Simulation summary

formula & case & method & remark & mean O-Pd ICOHP (added O bonded to 3 Pd) [eV] & mean O-Pd bond order ICOBI (added O bonded to 3 Pd) \\
\hline
O-covered Pd(111) at a coverage of 7.6 O atoms/nm², starting from the clean surface & 0.79 nm² surface cell & r2SCAN+rVV10 & a rebuilt layer, which a real surface needn't reach; from a provisional projection; its electronic state is in doubt; r2SCAN+rVV10's magnetism here may be an artefact & -3.21 & 0.44 \\